Simulation summary

With ωB97M-V/SMD//B3LYP-D4, we obtain for the first transition structure for solution-phase (water) oxidation of the Al–As linkage of AlCl2(H2O)–AsH2, a cluster model of AlAs, by H2O2 (3 further explicit waters, etchant at 1 mol/L, multistep oxidation; at this point: H transfer) a Al-As Wiberg bond order (bond to the leaving group) of 0.73, an intrinsic atomic orbital charge on the central Al of 1.04 e and an intrinsic atomic orbital charge on the leaving As of -0.01 e. With ωB97M-V/SMD//B3LYP-D4, we obtain for the 2nd TS of Al-As scission in AlAs wet etching (etchant HF, water solvent, cluster model AlCl2(H2O)-AsH2) (3 further explicit waters, etchant at 1 mol/L, direct path with no adduct; at this point: Al-F forms, Al-As breaks and 2 H transfers) a Al-As Wiberg bond order (bond to the leaving group) of 0.58, an intrinsic atomic orbital charge on the central Al of 1.06 e, an intrinsic atomic orbital charge on the leaving As of 0.33 e and a Al-F Wiberg bond order (forming bond) of 0.10.